[GGA-PBEsol] tetragonal Pd₄LaGe₂ (space group P4₂/mnm, No. 136), (001) slab, 3.9 Å thick film: work function = 4.11 eV
[HSE] ZrTi4Fe5 (space group P4/mmm), neutral Ti-on-Zr antisite, 40-atom cell (remark: doubtful): electronic density of states near the Fermi level (within about 0.4 eV) = 0.150 states/eV per atom
[MACE-MPA-0+D3(BJ) (machine-learned potential)] orthorhombic Al₄N₃P (space group Cmc2₁, No. 36), carbon on the nitrogen site (site 1 of 2), substituted fraction x = 1/18: substitution energy E_sub = 2.94 eV
[HSE] tetragonal InAu₄Sc₅ (space group P4/mmm, No. 123), (101) slab, 6.6 Å thick film: electronic density of states near the Fermi level (within about 0.2 eV) = 0.489 states/eV per atom
[GGA-PBEsol] TeSO4 (space group Ima2): reciprocal of the direction-averaged inverse hole effective mass = 2.623 m₀
[optB88-vdW] rhombohedral GaNiRh₂Sc₄ (space group R-3m, No. 166), (10-10) slab, 5.2 Å thick film: work function = 3.00 eV
[r²SCAN+D3(BJ)-ATM] orthorhombic TaGaO₄ (space group Cmmm, No. 65), nitrogen on the oxygen site (next to 1 Ga and 2 Ta), substituted fraction x = 1/16: net spin magnetization integrated over the cell = 1 μ_B, maximum site-projected spin moment = 0.660 μ_B
[HSE] Cd2Hg2S3Te (space group Pm), Cu substituting for Hg (next to 3 S and 1 Te), 1 in 8: calculated width of the largest electronic gap close to EF = 0.467 eV, calculated energy separation between the highest filled and lowest empty states = 0.000 eV
[r²SCAN+SOC] monoclinic Ti₃Nb₂HfC₆ (space group C2/m, No. 12), chlorine on the carbon site (site 2 of 2), substituted fraction x = 1/18 (remark: doubtful: it includes the strain energy of another functional's geometry): substitution energy E_sub = 1.23 eV
[r²SCAN] monoclinic Sn₂In₂₂Pd₃Y₆ (space group P2, No. 3), widely separated impurity pair: minimum Sn–Sn separation = 5.568 angstrom
[BEEF-vdW] tetragonal InMgCa (space group P4/nmm, No. 129), (100) slab, 17.8 Å thick film: surface energy σ = 0.74 J/m²
[r²SCAN] hexagonal Ga₃Y₁₀As₃ (space group P-62m, No. 189), hafnium on the yttrium site (8-fold site), 10% Hf substitution: lattice parameter a = 8.445 angstrom, c-axis lattice parameter = 6.319 angstrom, average of the 8 shortest interatomic distances from the doping site = 3.014 angstrom, per-atom volume change ΔV/V0 = -3.099 %
[PET-OMat-S (machine-learned potential)] cubic AuZr₃N (space group Pm-3m, No. 221): volume per atom = 17.7 Å^3/atom
[r²SCAN] trigonal InZnNi₄Hf₂ (space group P-3m1, No. 164), (10-10) slab, 10.8 Å thick film: surface energy σ = 2.30 J/m²
[PET-OMat-S (machine-learned potential)] Cu3AsS4 (space group I-42m), Na substituting for As, 1 in 4: substitution energy E_sub = 0.15 eV
[GGA-PBEsol] monoclinic AlGa₃N₃As (space group Cm, No. 8), indium on the aluminum site (site 1 of 2), substituted fraction x = 1/4 (remark: doubtful: it relaxed to a cell whose proportions differ from the given one's by over 8%): substitution energy E_sub = 2.28 eV
[r²SCAN] ZnGa4As4S (space group R3m), (11-20) surface, 7.9 Å film: E_vac − E_CBM = 3.87 eV
[r²SCAN+SOC] trigonal Ga₅InN₅Sb (space group P3m1, No. 156), carbon on the nitrogen site (site 3 of 5), substituted fraction x = 1/15: electronic density of states near the Fermi level (within about 0.4 eV) = 0.154 states/eV per atom
[r²SCAN+SOC] monoclinic Nb₂Zr₃N₅ (space group C2/m, No. 12), (100) slab, 13.8 Å thick film: calculated band-gap energy = 0.00 eV
[HSE] monoclinic ZnHg₃CdTe₅ (space group Cm, No. 8), neutral vacant tellurium site (site 2 of 5), 30-atom simulation cell: calculated width of the largest electronic gap close to EF = 0.725 eV, calculated energy separation between the highest filled and lowest empty states = 0.725 eV
[GGA-PBEsol] LaYGe3 (space group Cmcm): volume per atom = 22.8 Å^3/atom
[r²SCAN-L] monoclinic Ti₇WSi₅Ge₃ (space group Pm, No. 6): electronic density of states near the Fermi level (within about 0.4 eV) = 0.598 states/eV per atom
[BEEF-vdW] tetragonal Cu₄Pd₅W (space group P4/mmm, No. 123), neutral tungsten-on-copper antisite defect (site 1 of 2), 40-atom simulation cell: electronic density of states near the Fermi level (within about 0.4 eV) = 0.619 states/eV per atom
[r²SCAN+SOC] ScW (space group P4/nmm) (remark: doubtful: it includes the strain energy of another functional's geometry): formation energy from the elements = 0.14 eV per atom
[GGA-PBEsol] orthorhombic In₂Ba₃Ge₂ (space group Immm, No. 71), (100) slab, 8.9 Å thick film: calculated band-gap energy = 0.00 eV
[PBEsol+D3(BJ)] rhombohedral BiNaF₆ (space group R-3, No. 148), magnesium on the sodium site, substituted fraction x = 1/4 (remark: doubtful: it includes the strain energy of another functional's geometry): substitution energy E_sub = -3.01 eV
[HSE] stannite SnHgCu₂Se₄ (space group I-42m, No. 121), gold on the copper site, substituted fraction x = 1/8: calculated width of the largest electronic gap close to EF = 0.244 eV, calculated energy separation between the highest filled and lowest empty states = 0.244 eV [expt.: undoped SnHgCu2Se4 (stannite, I-42m): band gap 0.17 eV (300 K, direct)]
[r²SCAN+rVV10] tetragonal Zn₅PdMg₂ (space group I4/mmm, No. 139): electronic density of states near the Fermi level (within about 0.4 eV) = 0.288 states/eV per atom
[WC] tetragonal Zn₂Ag₅Ca₂ (space group P4/mmm, No. 123), neutral zinc-on-calcium antisite defect (12-fold site), 36-atom simulation cell, with respect to the elemental phases (remark: doubtful: it includes the strain energy of another functional's geometry): ΔEf = 0.88 eV
[HISS] tetragonal Cu₄Ni (space group I4/mmm, No. 139), (101) slab, 9.9 Å thick film: calculated band-gap energy = 0.00 eV [expt.: bulk Cu0.8Ni0.2 (alloy): band gap 0 eV (metallic, no gap)]
[r²SCAN] O3-TiNaS₂, (11-20) slab, 6.9 Å thick film: electronic density of states near the Fermi level (within about 0.2 eV) = 0.578 states/eV per atom
[GGA-PBEsol] tetragonal ZnIr₂V (space group P4/mmm, No. 123): calculated band-gap energy = 0.00 eV